| Compound | Case | Method | Remark | Result |
|---|---|---|---|---|
| gaseous InCl2(dmp) | name: dichloro(3-dimethylaminopropyl)indium | ωB97X-D3(BJ) | - | In-Cl distance (center to ligand) 2.347 Å; In-C distance (center to ligand) 2.141 Å; In-N distance 2.314 Å; smallest C-In-Cl angle 121 degrees; largest C-In-Cl angle 125 degrees; C-In-N angle 85 degrees |
| gaseous InCl2(AsH3) | name: (arsine)dichloroindium | ωB97X-D3(BJ) | - | In-Cl distance (center to ligand) 2.370 Å; In-As distance 2.792 Å; smallest As-In-Cl angle 88 degrees; largest As-In-Cl angle 89 degrees; Cl-In-Cl angle 114 degrees |
| gaseous InCl(OMe)⁻ | singlet, anion of: chloro(methoxo)indium | ωB97X-D3(BJ) | - | In-Cl distance 2.579 Å; In-O distance 2.092 Å; Cl-In-O angle 97 degrees |
| gaseous InClBr⁺ | singlet, cation of: bromochloroindium | ωB97X-D3(BJ) | - | In-Cl distance 2.199 Å; In-Br distance 2.323 Å; Br-In-Cl angle 180 degrees |
| gaseous InCl2(NMe2)⁻ | doublet, anion of: dichloro(dimethylamido)indium | ωB97X-D3(BJ) | - | In-Cl distance (center to ligand) 2.455 Å; In-N distance 2.100 Å; Cl-In-Cl angle 110 degrees; Cl-In-N angle 103 degrees |
| gaseous InCl3(NCMe) | name: (acetonitrile)trichloroindium | ωB97X-D3(BJ) | - | In-Cl distance (center to ligand) 2.312 Å; In-N distance 2.286 Å; Cl-In-Cl angle 118 degrees; smallest Cl-In-N angle 98 degrees; largest Cl-In-N angle 99 degrees |
| reaction InCl3(g) + SiH4(g) → In(SiH3)Cl2(g) + HCl(g) | - | ωB97X-D3(BJ) | - | In-Cl distance (reacting bond in the first reactant) 2.28 Å; In-Cl Mayer bond order (reacting bond in the first reactant) 1.06; Hirshfeld charge on the In in the first reactant 0.67 e; H-Si distance (reacting bond in the second reactant) 1.48 Å; H-Si Mayer bond order (reacting bond in the second reactant) 0.96 |
| TS of the protolysis InCl3(g) + HCOOH(g) → In(HCOO)Cl2(g) + HCl(g) | S = 0 pathway | ωB97X-D3(BJ) | - | In-Cl distance (breaking bond) 2.68 Å; In-Cl Mayer bond order (breaking bond) 0.37; H-O distance (breaking bond) 1.82 Å; H-O Mayer bond order (breaking bond) 0.04; In-O distance (forming bond) 2.10 Å; In-O Mayer bond order (forming bond) 0.81 |
| gaseous InCl(NH2) | name: amidochloroindium | ωB97X-D3(BJ) | - | In-Cl distance 2.353 Å; In-N distance 2.048 Å; Cl-In-N angle 113 degrees |
| gaseous InClI2⁻ | doublet, anion of: chlorodiiodoindium | ωB97X-D3(BJ) | - | In-Cl distance 2.429 Å; In-I distance (center to ligand) 2.746 Å; Cl-In-I angle 107 degrees; I-In-I angle 109 degrees |
| gaseous InCl2(OPh) | name: dichloro(phenoxo)indium | ωB97X-D3(BJ) | - | In-Cl distance (center to ligand) 2.283 Å; In-O distance 1.966 Å; Cl-In-Cl angle 121 degrees; smallest Cl-In-O angle 116 degrees; largest Cl-In-O angle 123 degrees |
| gas-phase abstraction pathway from InCl3 + SiH3 to InCl2 + SiH3Cl | - | ωB97X-D3(BJ) | - | In-Cl distance (reacting bond in the first reactant) 2.28 Å; In-Cl Mayer bond order (reacting bond in the first reactant) 1.06; Hirshfeld charge on the In in the first reactant 0.67 e |
| gaseous InCl(NMe2)2⁻ | doublet, anion of: chlorobis(dimethylamido)indium | ωB97X-D3(BJ) | - | In-Cl distance 2.487 Å; shortest In-N distance (center to ligand) 2.107 Å; longest In-N distance (center to ligand) 2.116 Å; smallest Cl-In-N angle 102 degrees; largest Cl-In-N angle 108 degrees; N-In-N angle 102 degrees |
| gaseous InCl(NEtMe)⁺ | singlet, rearranged, cation of: chloro(ethylmethylamido)indium | ωB97X-D3(BJ) | the ion is at best metastable | In-Cl distance 3.001 Å; In-N distance 2.543 Å |